{"formula": "trigonal CsRb3Cr2O8", "sg": "P-3m1, No. 164", "xc": "r2SCAN meta-GGA", "nearest neighbours (Cr–O) [Å]": 1.63, "nearest neighbours (Rb–O) [Å]": 2.67, "nearest neighbours (Cs–O) [Å]": 2.96}
{"formula": "cubic CaLaGa2", "sg": "Fm-3m, No. 225", "xc": "r2SCAN meta-GGA", "nearest neighbours (Ca–Ga) [Å]": 3.22, "nearest neighbours (La–Ga) [Å]": 3.22}
{"formula": "orthorhombic Y2NiRh2", "sg": "Immm, No. 71", "xc": "r2SCAN meta-GGA", "nearest neighbours (Ni–Rh) [Å]": 2.51, "nearest neighbours (Y–Rh) [Å]": 2.81}
{"formula": "rhombohedral AcCo2PaO6", "sg": "R-3, No. 148", "xc": "r2SCAN+U", "nearest neighbours (Co–O) [Å]": 2.05, "nearest neighbours (Pa–O) [Å]": 2.19, "nearest neighbours (Ac–O) [Å]": 2.53}
{"formula": "C5H4N2O5Pb", "sg": "P21/c", "xc": "r2SCAN+rVV10", "nearest neighbours (Pb–O) [Å]": 2.44}
{"formula": "Sc3O3(AsO4)", "sg": "R3m", "xc": "r2SCAN meta-GGA", "nearest neighbours (As–O) [Å]": 1.67, "nearest neighbours (Sc–O) [Å]": 2.02}
{"formula": "monoclinic Rb2UTe2Se", "sg": "C2/m, No. 12", "xc": "r2SCAN+rVV10", "nearest neighbours (U–Se) [Å]": 2.86, "nearest neighbours (U–Te) [Å]": 3.08, "nearest neighbours (Rb–Se) [Å]": 3.38, "nearest neighbours (Rb–Te) [Å]": 3.49}
{"formula": "rhombohedral Sr2Be2SnO6", "sg": "R-3m, No. 166", "xc": "r2SCAN meta-GGA", "nearest neighbours (Be–O) [Å]": 1.53, "nearest neighbours (Sn–O) [Å]": 2.05, "nearest neighbours (Sr–O) [Å]": 2.68}
{"formula": "Cu4Te5Se", "sg": "Pmmn", "xc": "r2SCAN meta-GGA", "nearest neighbours (Cu–Se) [Å]": 2.37, "nearest neighbours (Cu–Te) [Å]": 2.56}
{"formula": "tetragonal ScZr4P5", "sg": "I4/mmm, No. 139", "xc": "r2SCAN meta-GGA", "nearest neighbours (Sc–P) [Å]": 2.64, "nearest neighbours (Zr–P) [Å]": 2.65}
{"formula": "tetragonal La2Au4InGa3", "sg": "P-4m2, No. 115", "xc": "r2SCAN meta-GGA", "nearest neighbours (Au–Ga) [Å]": 2.51, "nearest neighbours (Au–In) [Å]": 2.72, "nearest neighbours (La–Ga) [Å]": 3.40}
{"formula": "hexagonal Sc6RuAs2", "sg": "P-62m, No. 189", "xc": "r2SCAN meta-GGA", "nearest neighbours (Sc–Ru) [Å]": 2.65, "nearest neighbours (Sc–As) [Å]": 2.82}
{"formula": "TiNi", "sg": "P-3", "xc": "r2SCAN meta-GGA", "nearest neighbours (Ti–Ni) [Å]": 2.40}
{"formula": "monoclinic Ba2PuO2(PO4)2", "sg": "C2/m, No. 12", "xc": "r2SCAN+U", "nearest neighbours (P–O) [Å]": 1.52, "nearest neighbours (Pu–O) [Å]": 1.75, "nearest neighbours (Ba–O) [Å]": 2.67}
{"formula": "hexagonal CsCmTe2", "sg": "P63/mmc, No. 194", "xc": "r2SCAN+rVV10", "nearest neighbours (Cm–Te) [Å]": 3.15, "nearest neighbours (Cs–Te) [Å]": 3.78}
{"formula": "monoclinic Sr2Pt6GeAs", "sg": "C2/m, No. 12", "xc": "r2SCAN meta-GGA", "nearest neighbours (Pt–As) [Å]": 2.48, "nearest neighbours (Pt–Ge) [Å]": 2.48, "nearest neighbours (Sr–Pt) [Å]": 3.11}
{"formula": "triclinic LiPuO2(PO4)", "sg": "P-1, No. 2", "xc": "r2SCAN+U", "nearest neighbours (P–O) [Å]": 1.52, "nearest neighbours (Pu–O) [Å]": 1.74, "nearest neighbours (Li–O) [Å]": 1.99}
{"formula": "rhombohedral iron monoaluminide (FeAl)", "sg": "R-3m, No. 166", "xc": "r2SCAN meta-GGA", "nearest neighbours (Fe–Al) [Å]": 2.47, "nearest neighbours (Fe–Fe) [Å]": 2.48}
{"formula": "monoclinic Ba2SnGeN", "sg": "P21/m, No. 11", "xc": "r2SCAN+rVV10", "nearest neighbours (Ge–N) [Å]": 1.86, "nearest neighbours (Ba–N) [Å]": 2.66, "nearest neighbours (Sn–Ge) [Å]": 2.68}
{"formula": "orthorhombic Er2Cu2O5", "sg": "Pna21, No. 33", "xc": "r2SCAN+U", "nearest neighbours (Cu–O) [Å]": 1.93, "nearest neighbours (Er–O) [Å]": 2.19}
{"formula": "tetragonal CeHfTi2O8", "sg": "I-4, No. 82", "xc": "r2SCAN meta-GGA", "nearest neighbours (Ti–O) [Å]": 1.85, "nearest neighbours (Hf–O) [Å]": 2.16, "nearest neighbours (Ce–O) [Å]": 2.28}
{"formula": "tetragonal Mg2Pt4ZnSi3", "sg": "P-4m2, No. 115", "xc": "r2SCAN meta-GGA", "nearest neighbours (Pt–Si) [Å]": 2.30, "nearest neighbours (Pt–Zn) [Å]": 2.54, "nearest neighbours (Mg–Pt) [Å]": 2.89}
{"formula": "orthorhombic BaAg2Zn3", "sg": "Cmcm, No. 63", "xc": "r2SCAN meta-GGA", "nearest neighbours (Zn–Zn) [Å]": 2.53, "nearest neighbours (Ag–Zn) [Å]": 2.64, "nearest neighbours (Ba–Zn) [Å]": 3.46}
{"formula": "rhombohedral Y3Ag4SnS8", "sg": "R-3m, No. 166", "xc": "r2SCAN meta-GGA", "nearest neighbours (Sn–S) [Å]": 2.73, "nearest neighbours (Y–S) [Å]": 2.74, "nearest neighbours (Ag–S) [Å]": 2.79}